## CuPt-ordered GaAlAs2, point defect Ga_As^{0} (next to 1 Al and 3 Ga), supercell size: 64 atoms, reference: pure elements
PBE results
remark: doubtful
defect formation enthalpy ΔH_f: 2.34 eV

## GeP3 [R-3m], point defect V_Ge^{0}, Ge-rich limit, 32-atom supercell
PET-MAD-S 1.6 (machine-learned potential) results
defect formation enthalpy ΔH_f: 1.19 eV

## CuAu-I ordered InGaAs2 [P-4m2], neutral Li interstitial, 32-atom cell, from the pure elements
PBEsol results
remark: doubtful: it includes the strain energy of another functional's geometry
defect formation enthalpy ΔH_f: -0.25 eV

## CsKHCl [P4mm], point defect V_H^{0}, supercell size: 32 atoms, reference: pure elements
PBEsol+D3(BJ) results
remark: doubtful: it includes the strain energy of another functional's geometry
defect formation enthalpy ΔH_f: 1.41 eV

## CrTaS4 [P-6m2], neutral Cr-on-Ta antisite, 24-atom cell, from the pure elements
PET-OMat-S (machine-learned potential) results
remark: doubtful: it includes the strain energy of another functional's geometry
defect formation enthalpy ΔH_f: 0.82 eV

## MnCuAl4 [I422], neutral Mn-on-Al antisite, 24-atom cell, from the pure elements
MACE-MPA-0 (machine-learned potential) results
defect formation enthalpy ΔH_f: 0.78 eV

## CsCl-type NiAl, point defect H_i^{0}, Ni-rich limit, 32-atom supercell
LDA results
remark: doubtful: it includes the strain energy of another functional's geometry
defect formation enthalpy ΔH_f: 0.29 eV

## Te-I, point defect H_i^{0}, supercell size: 27 atoms, reference: pure elements
PET-OMat-S+D3(BJ) (machine-learned potential) results
defect formation enthalpy ΔH_f: 0.88 eV

## In2TeSe [P1], point defect V_Te^{0} (site 2 of 4), supercell size: 32 atoms, reference: pure elements
optB88-vdW results
remark: doubtful: it includes the strain energy of another functional's geometry
defect formation enthalpy ΔH_f: 0.97 eV

## Zr2AlN MAX phase, point defect V_N^{0}, supercell size: 32 atoms, reference: pure elements
PET-OMat-S (machine-learned potential) results
defect formation enthalpy ΔH_f: 4.17 eV

## C15 ZrMo2, point defect V_Zr^{0}, Mo-rich limit, 24-atom supercell
LDA results
remark: doubtful: it includes the strain energy of another functional's geometry
defect formation enthalpy ΔH_f: 5.72 eV

## Zn2Al5 [C2/m], point defect Zn_i^{0}, Zn-rich limit, 35-atom supercell
MACE-MPA-0 (machine-learned potential) results
defect formation enthalpy ΔH_f: 1.41 eV

## rutile TiO2 [P42/mnm], point defect V_Ti^{0}, O-rich limit, 24-atom supercell
SevenNet-l3i5 (machine-learned potential) results
defect formation enthalpy ΔH_f: 5.26 eV

## Ba2ZrSnO6 [Fm-3m], neutral Zr-on-Ba antisite, 40-atom cell, from the pure elements
PBEsol results
defect formation enthalpy ΔH_f: 4.20 eV

## CuV2O6 [P-1], point defect Vac_O^{0} (site 3 of 3), supercell size: 36 atoms, reference: pure elements
PBEsol results
defect formation enthalpy ΔH_f: 2.64 eV

## HgZnS2 [R3m], point defect S_Hg^{0}, supercell size: 28 atoms, reference: pure elements
PBE results
defect formation enthalpy ΔH_f: 2.45 eV